Relaxed structures from a DFT study of AlH2Cl adsorbed on Al/Cu-terminated η2-CuAl(001) (axes b < c < a)

They can include metastable forms and reference structures, such as a clean host or a free molecule. Learned potentials proposed many of the starting structures, and made any amorphous part.

A slab (Al61ClCu55H2), relaxed in rev-vdW-DF2 with the first 80 atoms held:
119
Lattice="11.861 0 0 -5.7262 10.3872 0 0 0 27.5" pbc="T T F"
Al 3.222 1.439 6
Cu 5.719 1.651 6.026
Al -0.295 3.516 6
Cu 2.202 3.728 6.026
Al 8.048 5.594 6
Cu -1.315 5.806 6.026
Al 4.531 7.671 6
Cu 7.028 7.883 6.026
Al 1.013 9.749 6
Cu 3.511 9.961 6.026
Al 8.217 1.863 6.053
Al 4.699 3.94 6.053
Al 1.182 6.018 6.053
Al -2.335 8.095 6.053
Al 6.008 10.173 6.053
Cu 1.074 1.818 7.314
Cu 9.417 3.895 7.314
Cu 5.9 5.973 7.314
Cu 2.382 8.05 7.314
Cu -1.135 10.128 7.314
Cu 10.333 1.429 7.399
Cu 6.815 3.507 7.399
Cu 3.298 5.584 7.399
Cu -0.219 7.662 7.399
Cu -3.737 9.739 7.399
Al 5.745 1.694 8.638
Al 2.228 3.772 8.638
Al -1.29 5.849 8.638
Al 7.054 7.926 8.638
Al 3.536 10.004 8.638
Al 2.954 0.985 8.86
Al -0.563 3.063 8.86
Al 7.78 5.14 8.86
Al 4.263 7.217 8.86
Al 0.745 9.295 8.86
Al 0.163 0.276 9.083
Al 8.507 2.353 9.083
Al 4.989 4.431 9.083
Al 1.472 6.508 9.083
Al -2.046 8.586 9.083
Cu 7.436 0.541 10.321
Cu 3.919 2.618 10.321
Cu 0.401 4.696 10.321
Cu -3.116 6.773 10.321
Cu 5.227 8.851 10.321
Cu 4.834 0.152 10.406
Cu 1.317 2.229 10.406
Cu -2.201 4.307 10.406
Cu 6.143 6.384 10.406
Cu 2.625 8.462 10.406
Al 9.552 0.107 11.668
Cu 0.189 0.319 11.694
Al 2.686 0.531 11.72
Al 6.035 2.185 11.668
Cu 8.532 2.397 11.694
Al -0.832 2.608 11.72
Al 2.517 4.262 11.668
Cu 5.015 4.474 11.694
Al 7.512 4.686 11.72
Al -1 6.34 11.668
Cu 1.497 6.551 11.694
Al 3.995 6.763 11.72
Al -4.518 8.417 11.668
Cu -2.02 8.629 11.694
Al 0.477 8.841 11.72
Cu 7.404 0.486 12.982
Cu 3.886 2.564 12.982
Cu 0.369 4.641 12.982
Cu -3.148 6.718 12.982
Cu 5.195 8.796 12.982
Cu 4.802 0.097 13.067
Cu 1.284 2.175 13.067
Cu -2.233 4.252 13.067
Cu 6.111 6.33 13.067
Cu 2.593 8.407 13.067
Al 0.214 0.362 14.305
Al 8.557 2.44 14.305
Al 5.04 4.517 14.305
Al 1.523 6.595 14.305
Al -1.995 8.672 14.305
Al 5.779 1.756 14.544
Al 2.272 3.838 14.529
Al -1.248 5.9 14.537
Al 7.068 8.002 14.526
Al 3.571 10.073 14.52
Al 2.98 1.033 14.749
Al -0.52 3.091 14.739
Al 4.256 7.268 14.733
Al 0.772 9.341 14.742
Al 7.833 5.167 14.765
Cu 10.243 1.285 16.061
Cu 6.732 3.375 16.086
Cu 3.222 5.434 16.077
Cu -2.904 7.191 16.051
Cu -0.327 7.534 16.054
Cu -3.796 9.576 16.064
Cu 7.678 0.975 16.179
Cu 4.188 3.052 16.2
Cu 0.663 5.124 16.175
Cu 5.468 9.288 16.159
Al 0.583 0.959 17.122
Al 8.932 3.071 17.122
Al 1.863 7.207 17.127
Cu 3.041 1.105 17.248
Cu -0.471 3.195 17.239
Al 5.433 5.174 17.17
Cu 4.321 7.371 17.231
Cu 0.81 9.429 17.24
Al 5.48 1.243 17.298
Al 1.994 3.356 17.294
Cu 7.896 5.323 17.301
Al -1.49 5.454 17.325
Al 3.291 9.608 17.296
Al 6.771 7.612 17.405
Al -1.696 9.162 17.409
H -2.086 8.423 18.942
H 7.382 7.993 18.963
Al -3.04 6.978 19.055
Cl -2.948 6.397 21.102

A slab (Al61ClCu55H2), relaxed in rev-vdW-DF2 with the first 80 atoms held:
119
Lattice="11.861 0 0 -5.7262 10.3872 0 0 0 27.5" pbc="T T F"
Al 3.222 1.439 6
Cu 5.719 1.651 6.026
Al -0.295 3.516 6
Cu 2.202 3.728 6.026
Al 8.048 5.594 6
Cu -1.315 5.806 6.026
Al 4.531 7.671 6
Cu 7.028 7.883 6.026
Al 1.013 9.749 6
Cu 3.511 9.961 6.026
Al 8.217 1.863 6.053
Al 4.699 3.94 6.053
Al 1.182 6.018 6.053
Al -2.335 8.095 6.053
Al 6.008 10.173 6.053
Cu 1.074 1.818 7.314
Cu 9.417 3.895 7.314
Cu 5.9 5.973 7.314
Cu 2.382 8.05 7.314
Cu -1.135 10.128 7.314
Cu 10.333 1.429 7.399
Cu 6.815 3.507 7.399
Cu 3.298 5.584 7.399
Cu -0.219 7.662 7.399
Cu -3.737 9.739 7.399
Al 5.745 1.694 8.638
Al 2.228 3.772 8.638
Al -1.29 5.849 8.638
Al 7.054 7.926 8.638
Al 3.536 10.004 8.638
Al 2.954 0.985 8.86
Al -0.563 3.063 8.86
Al 7.78 5.14 8.86
Al 4.263 7.217 8.86
Al 0.745 9.295 8.86
Al 0.163 0.276 9.083
Al 8.507 2.353 9.083
Al 4.989 4.431 9.083
Al 1.472 6.508 9.083
Al -2.046 8.586 9.083
Cu 7.436 0.541 10.321
Cu 3.919 2.618 10.321
Cu 0.401 4.696 10.321
Cu -3.116 6.773 10.321
Cu 5.227 8.851 10.321
Cu 4.834 0.152 10.406
Cu 1.317 2.229 10.406
Cu -2.201 4.307 10.406
Cu 6.143 6.384 10.406
Cu 2.625 8.462 10.406
Al 9.552 0.107 11.668
Cu 0.189 0.319 11.694
Al 2.686 0.531 11.72
Al 6.035 2.185 11.668
Cu 8.532 2.397 11.694
Al -0.832 2.608 11.72
Al 2.517 4.262 11.668
Cu 5.015 4.474 11.694
Al 7.512 4.686 11.72
Al -1 6.34 11.668
Cu 1.497 6.551 11.694
Al 3.995 6.763 11.72
Al -4.518 8.417 11.668
Cu -2.02 8.629 11.694
Al 0.477 8.841 11.72
Cu 7.404 0.486 12.982
Cu 3.886 2.564 12.982
Cu 0.369 4.641 12.982
Cu -3.148 6.718 12.982
Cu 5.195 8.796 12.982
Cu 4.802 0.097 13.067
Cu 1.284 2.175 13.067
Cu -2.233 4.252 13.067
Cu 6.111 6.33 13.067
Cu 2.593 8.407 13.067
Al 0.214 0.362 14.305
Al 8.557 2.44 14.305
Al 5.04 4.517 14.305
Al 1.523 6.595 14.305
Al -1.995 8.672 14.305
Al 5.804 1.768 14.512
Al 2.26 3.838 14.54
Al -1.245 5.913 14.529
Al 3.575 10.074 14.526
Al 7.076 7.959 14.56
Al -0.535 3.107 14.736
Al 7.828 5.158 14.737
Al 4.264 7.27 14.749
Al 0.764 9.356 14.748
Al 3.012 1.039 14.79
Cu -3.845 9.625 16.007
Cu 10.247 1.293 16.062
Cu 6.719 3.374 16.076
Cu 3.231 5.432 16.088
Cu -2.874 7.21 16.136
Cu -0.297 7.523 16.066
Cu 5.503 9.269 16.143
Cu 7.698 0.982 16.18
Cu 4.162 3.031 16.192
Cu 0.673 5.135 16.194
Al 8.922 3.078 17.118
Al 1.917 7.236 17.105
Cu -0.49 3.23 17.233
Al 5.433 5.175 17.153
Cu 7.869 5.318 17.236
Al -1.633 9.266 17.171
Cu 0.845 9.448 17.246
Al 0.473 0.946 17.337
Cu 3.034 1.077 17.342
Al 5.513 1.286 17.295
Al 1.962 3.302 17.308
Al -1.526 5.485 17.308
Cu 4.384 7.382 17.252
Al 3.335 9.625 17.308
Al 6.892 7.633 17.5
H 0.411 0.283 18.941
H -4.431 8.387 18.975
Al -3.714 9.973 19.08
Cl -3.136 10.119 21.125

A slab (Al61ClCu55H2), relaxed in rev-vdW-DF2 with the first 80 atoms held:
119
Lattice="11.861 0 0 -5.7262 10.3872 0 0 0 27.5" pbc="T T F"
Al 3.222 1.439 6
Cu 5.719 1.651 6.026
Al -0.295 3.516 6
Cu 2.202 3.728 6.026
Al 8.048 5.594 6
Cu -1.315 5.806 6.026
Al 4.531 7.671 6
Cu 7.028 7.883 6.026
Al 1.013 9.749 6
Cu 3.511 9.961 6.026
Al 8.217 1.863 6.053
Al 4.699 3.94 6.053
Al 1.182 6.018 6.053
Al -2.335 8.095 6.053
Al 6.008 10.173 6.053
Cu 1.074 1.818 7.314
Cu 9.417 3.895 7.314
Cu 5.9 5.973 7.314
Cu 2.382 8.05 7.314
Cu -1.135 10.128 7.314
Cu 10.333 1.429 7.399
Cu 6.815 3.507 7.399
Cu 3.298 5.584 7.399
Cu -0.219 7.662 7.399
Cu -3.737 9.739 7.399
Al 5.745 1.694 8.638
Al 2.228 3.772 8.638
Al -1.29 5.849 8.638
Al 7.054 7.926 8.638
Al 3.536 10.004 8.638
Al 2.954 0.985 8.86
Al -0.563 3.063 8.86
Al 7.78 5.14 8.86
Al 4.263 7.217 8.86
Al 0.745 9.295 8.86
Al 0.163 0.276 9.083
Al 8.507 2.353 9.083
Al 4.989 4.431 9.083
Al 1.472 6.508 9.083
Al -2.046 8.586 9.083
Cu 7.436 0.541 10.321
Cu 3.919 2.618 10.321
Cu 0.401 4.696 10.321
Cu -3.116 6.773 10.321
Cu 5.227 8.851 10.321
Cu 4.834 0.152 10.406
Cu 1.317 2.229 10.406
Cu -2.201 4.307 10.406
Cu 6.143 6.384 10.406
Cu 2.625 8.462 10.406
Al 9.552 0.107 11.668
Cu 0.189 0.319 11.694
Al 2.686 0.531 11.72
Al 6.035 2.185 11.668
Cu 8.532 2.397 11.694
Al -0.832 2.608 11.72
Al 2.517 4.262 11.668
Cu 5.015 4.474 11.694
Al 7.512 4.686 11.72
Al -1 6.34 11.668
Cu 1.497 6.551 11.694
Al 3.995 6.763 11.72
Al -4.518 8.417 11.668
Cu -2.02 8.629 11.694
Al 0.477 8.841 11.72
Cu 7.404 0.486 12.982
Cu 3.886 2.564 12.982
Cu 0.369 4.641 12.982
Cu -3.148 6.718 12.982
Cu 5.195 8.796 12.982
Cu 4.802 0.097 13.067
Cu 1.284 2.175 13.067
Cu -2.233 4.252 13.067
Cu 6.111 6.33 13.067
Cu 2.593 8.407 13.067
Al 0.214 0.362 14.305
Al 8.557 2.44 14.305
Al 5.04 4.517 14.305
Al 1.523 6.595 14.305
Al -1.995 8.672 14.305
Al 5.79 1.756 14.522
Al 2.281 3.829 14.528
Al -1.259 5.93 14.514
Al 7.091 7.995 14.528
Al 3.576 10.067 14.542
Al 3 1.003 14.728
Al 0.773 9.335 14.739
Al -0.558 3.128 14.782
Al 7.803 5.193 14.75
Al 4.29 7.263 14.755
Cu 10.255 1.296 16.085
Cu 6.732 3.364 16.06
Cu 0.661 5.094 16.072
Cu 3.177 5.454 16.088
Cu -0.28 7.498 16.07
Cu -3.834 9.597 16.073
Cu 7.697 0.97 16.174
Cu 4.181 3.044 16.153
Cu -2.862 7.207 16.186
Cu 5.476 9.297 16.2
Al 8.916 3.059 17.135
Al 5.39 5.133 17.119
Al -1.625 9.278 17.112
Al 0.597 1.026 17.163
Cu 3.053 1.117 17.218
Cu 0.826 9.433 17.226
Al 5.51 1.298 17.296
Cu -0.475 3.248 17.33
Cu 7.86 5.286 17.252
Al -1.526 5.451 17.296
Cu 4.323 7.354 17.253
Al 6.802 7.523 17.291
Al 3.263 9.552 17.287
Al 2.073 3.38 17.393
Al 1.806 7.112 17.406
H 2.14 3.89 19.032
Al 0.452 4.283 19.354
Cl 1.126 6.505 19.603
H 0.142 3.841 20.849

A slab (Al61ClCu55H2), relaxed in rev-vdW-DF2 with the first 80 atoms held:
119
Lattice="11.861 0 0 -5.7262 10.3872 0 0 0 27.5" pbc="T T F"
Al 3.222 1.439 6
Cu 5.719 1.651 6.026
Al -0.295 3.516 6
Cu 2.202 3.728 6.026
Al 8.048 5.594 6
Cu -1.315 5.806 6.026
Al 4.531 7.671 6
Cu 7.028 7.883 6.026
Al 1.013 9.749 6
Cu 3.511 9.961 6.026
Al 8.217 1.863 6.053
Al 4.699 3.94 6.053
Al 1.182 6.018 6.053
Al -2.335 8.095 6.053
Al 6.008 10.173 6.053
Cu 1.074 1.818 7.314
Cu 9.417 3.895 7.314
Cu 5.9 5.973 7.314
Cu 2.382 8.05 7.314
Cu -1.135 10.128 7.314
Cu 10.333 1.429 7.399
Cu 6.815 3.507 7.399
Cu 3.298 5.584 7.399
Cu -0.219 7.662 7.399
Cu -3.737 9.739 7.399
Al 5.745 1.694 8.638
Al 2.228 3.772 8.638
Al -1.29 5.849 8.638
Al 7.054 7.926 8.638
Al 3.536 10.004 8.638
Al 2.954 0.985 8.86
Al -0.563 3.063 8.86
Al 7.78 5.14 8.86
Al 4.263 7.217 8.86
Al 0.745 9.295 8.86
Al 0.163 0.276 9.083
Al 8.507 2.353 9.083
Al 4.989 4.431 9.083
Al 1.472 6.508 9.083
Al -2.046 8.586 9.083
Cu 7.436 0.541 10.321
Cu 3.919 2.618 10.321
Cu 0.401 4.696 10.321
Cu -3.116 6.773 10.321
Cu 5.227 8.851 10.321
Cu 4.834 0.152 10.406
Cu 1.317 2.229 10.406
Cu -2.201 4.307 10.406
Cu 6.143 6.384 10.406
Cu 2.625 8.462 10.406
Al 9.552 0.107 11.668
Cu 0.189 0.319 11.694
Al 2.686 0.531 11.72
Al 6.035 2.185 11.668
Cu 8.532 2.397 11.694
Al -0.832 2.608 11.72
Al 2.517 4.262 11.668
Cu 5.015 4.474 11.694
Al 7.512 4.686 11.72
Al -1 6.34 11.668
Cu 1.497 6.551 11.694
Al 3.995 6.763 11.72
Al -4.518 8.417 11.668
Cu -2.02 8.629 11.694
Al 0.477 8.841 11.72
Cu 7.404 0.486 12.982
Cu 3.886 2.564 12.982
Cu 0.369 4.641 12.982
Cu -3.148 6.718 12.982
Cu 5.195 8.796 12.982
Cu 4.802 0.097 13.067
Cu 1.284 2.175 13.067
Cu -2.233 4.252 13.067
Cu 6.111 6.33 13.067
Cu 2.593 8.407 13.067
Al 0.214 0.362 14.305
Al 8.557 2.44 14.305
Al 5.04 4.517 14.305
Al 1.523 6.595 14.305
Al -1.995 8.672 14.305
Al -1.24 5.928 14.532
Al 7.094 7.995 14.528
Al 3.581 10.086 14.532
Al 5.795 1.728 14.556
Al 2.233 3.832 14.556
Al 2.967 1.007 14.71
Al -0.555 3.13 14.759
Al 7.809 5.195 14.757
Al 4.297 7.27 14.757
Al 0.801 9.334 14.759
Cu 4.16 3.027 16.048
Cu -3.821 9.598 16.038
Cu 10.271 1.296 16.085
Cu 6.728 3.37 16.073
Cu 3.22 5.442 16.073
Cu -0.306 7.543 16.085
Cu 7.689 1.017 16.231
Cu 0.695 5.148 16.231
Cu -2.848 7.22 16.189
Cu 5.489 9.302 16.189
Al 8.96 3.09 17.116
Al 5.405 5.136 17.128
Al 1.897 7.262 17.116
Al 0.622 1.018 17.154
Cu 3.033 1.12 17.175
Al -1.618 9.347 17.153
Cu -0.415 3.229 17.267
Cu 7.877 5.3 17.258
Al -1.502 5.466 17.311
Cu 4.355 7.38 17.257
Al 6.825 7.541 17.305
Cu 0.818 9.505 17.267
Al 3.303 9.634 17.311
Al 5.527 1.426 17.497
Al 2.097 3.452 17.496
H 5.304 2.181 19.111
H 2.867 3.622 19.111
Al 3.552 2.001 19.297
Cl 3.196 1.4 21.299
